First-principles data

| compound | case | theory | remark | result |
|---|---|---|---|---|
| Ga dangling bond (backed by two As and one O) with added H near the interface of Al2O3 on cation-terminated In0.5Ga0.5As(001) | depth 0.3 Å in In0.5Ga0.5As from interface 2, between its lower cation-terminated (001) face and Al2O3 | HSE06 | one site in one model; a lower structure may be missing; not checked against measurements | H binding energy at fixed charge state q = 0 (free-atom reference, positive = bound) 2.99 eV; energy cost of removing the bound H as a free atom with the Fermi energy at the valence band edge Ev of In0.5Ga0.5As 1.82 eV; BE w.r.t. free H atom (positive = bound, midgap EF in In0.5Ga0.5As) 2.08 eV; binding energy relative to an isolated H atom with the Fermi level at the conduction band minimum of In0.5Ga0.5As (positive = bound) 2.34 eV |
| GaEt3 adsorbed on hydroxylated hexagonal La2O3(0001), with 10.0 OH per nm² | coverage 0.83 per nm², intact | RPBE-D3//r2SCAN+rVV10 | not checked against measurements; one of several forms of this termination; the surface is metastable, as it has a lower form | adsorption energy, defined as E(adsorbate/surface) − E(surface) − E(free adsorbate) -1.57 eV |
| α-cristobalite SiO2(101) with 4.9 single silanols per nm² | band of the bend of OH bonded to Si (mixed with the motion of the slab's own bonds; the 3rd highest in wavenumber of 3 such; one mode per cell) at the reacting site after the step O-H* + HfCp(NMe2)3 → O-Hf(C5H5)(NMe2)2* + HNMe2, 1.6 nm² cell | rev-vdW-DF2 | not checked against measurements; the product may have lower forms | surface-normal component of the infrared intensity per cell 3.6 km/mol |
| clean (100)-oriented TiN surface | reaction RuCp2 → C10H9Ru* + H* (by C-H scission, on the surface's metal atoms; RuCp2 = bis(cyclopentadienyl)ruthenium) at a full inhibitor layer of butylphosphonic acid (bound by BuPO3H2 → PC4H10O3* + ½ H2; 5.6 per nm²), 1.78 nm² supercell, gas pressure 10 Pa | transition-state theory on optB88-vdW//r2SCAN+rVV10 | not checked against measurements; a surface atom is drawn up, over an unknown barrier; from a constrained structure, not a true saddle; its electronic state is in doubt; the final products' energy is unknown; with estimated vibrations | log10 of the site-normalized net reaction rate in s⁻¹ at 150 °C, with competing channels neglected -121.8; log10 of the site-normalized net reaction rate in s⁻¹ at 250 °C, with competing channels neglected -98.4; log10 of the site-normalized net reaction rate in s⁻¹ at 350 °C, with competing channels neglected -82.5 |
| gaseous Al(O)Me | name: methyloxoaluminium | binary-encounter-Bethe (BEB) theory on Hartree-Fock orbitals with an ωB97M-V threshold | not checked against measurements | electron-impact total ionization cross section (TICS) at 10 eV 0.126 Å²; electron-impact total ionization cross section (TICS) at 12 eV 0.615 Å²; electron-impact total ionization cross section (TICS) at 15 eV 1.51 Å²; electron-impact total ionization cross section (TICS) at 20 eV 3.24 Å²; electron-impact total ionization cross section (TICS) at 30 eV 5.59 Å²; electron-impact total ionization cross section (TICS) at 50 eV 7.49 Å² |
| gaseous HfH3 | - | ωB97M-V//PBE0-D3(BJ) | - | spin multiplicity of the ground state 2 |
| reaction of the OH⁻ anion with SiF3–OSi(OSiH3)3 (model compound for SiO2) that cleaves the Si–O linkage in water | extra explicit waters: 3, etchant: 1 M, mechanism: associative | ωB97M-V/C-PCM//B3LYP-D4 | this method missed its lab check | Gibbs free energy of association of the separated reactants into the reactant complex at 25 °C 39.7 kJ/mol; Gibbs free energy of the first intermediate (adduct) relative to the separated reactants at 25 °C -90.7 kJ/mol; Gibbs energy at 25 °C of the second transition state, where the silicon–oxygen bond forms, referenced to infinitely separated reactants -58.0 kJ/mol; relative Gibbs energy of the adduct INT2 (25 °C, separated reactants as zero) -64.8 kJ/mol; ΔG of TS3 vs. separated reactants (Si-O bond breaking, 3 H transfers, 25 °C) -15.3 kJ/mol; Gibbs free energy change from the separated reactants to the product complex at 25 °C -76.0 kJ/mol |
| gaseous AlH(NEtMe)⁻ | singlet, anion of: (ethylmethylamido)hydridoaluminium | ωB97X-D3(BJ) | - | net Hirshfeld charge on the Al atom -0.27 e; Hirshfeld atomic charge of the terminal H on the Al centre -0.26 e; Hirshfeld group charge of the methylethylamido (NMeEt) ligand -0.47 e |